Computed values

Compound	Space group	Method	Calculated band gap [eV]
Ge1 N8 Si4 Zr1	F-43m, No. 216	revPBE	2.97
Ir1 Nb1 Si1	Pnma, No. 62	DFT-LDA	0.00